DFT results

1. tetragonal rutile tin dioxide, Ru_{i}, at the chemical-potential limit giving the lowest formation energy, Δμ(Ru) = 0 eV (elemental reference): r²SCAN with HSE06 band edges (remark: a lower state may be missing; an unsure finite-size correction; not checked against measurements) charge-state +4 formation energy (EF at the VB maximum) -3.74 eV, charge-state +3 formation energy (EF at the VB maximum) -2.82 eV, formation energy for EF in the middle of the band gap 1.45 eV
2. the reaction AlH(CH3)2F* → AlH(CH3)F* + CH3* on Al-terminated γ-TiAl(110): harmonic transition-state theory on RPBE//rev-vdW-DF2 (remark: further bonds break past the saddle) log10(k1/s⁻¹), forward step, T = 200 °C 5.0, log10(k1/s⁻¹), forward step, T = 300 °C 6.0, log10(k1/s⁻¹), forward step, T = 400 °C 6.8, log10 of the reverse reaction rate per site in s⁻¹ at unit coverages and 300 °C 7.0
3. amorphous InGaZnO4 of low density (5.53 g/cm³), Ga atom (bonded to 4 O; 3.60 Å from the defect) at interstitial H (charge +1; as a hydroxyl; nearest metals Zn at 2.5 Å, Zn at 2.5 Å, In at 2.8 Å, Zn at 3.4 Å and In at 3.5 Å): r²SCAN (remark: such values missed their lab check; a learned potential made the glass) ⁷¹Ga quadrupole coupling C_Q (eQV_zz/h) -22.3 MHz, asymmetry parameter η of the electric field gradient tensor 0.87
4. aqueous cleavage of the Si-O bond of Si(OH)3-OB(OH)3⁻ (a cluster model of borosilicate glass) by HF with H3O⁺, 3 additional explicit water molecules, 1 M preassociated etchant, associative pathway: LC-ωPBE-D3(BJ)/SMD//B3LYP-D4 (remark: this method missed its lab check) relative Gibbs energy of intermediate 4 (adduct, 25 °C, separated reactants taken as zero) -20.9 kJ/mol, Gibbs free energy at 25 °C of the fifth transition structure (breaking Si–O bond) referenced to the infinitely separated reactants -4.1 kJ/mol, ΔGPC relative to isolated reactants (T = 25 °C) -37.9 kJ/mol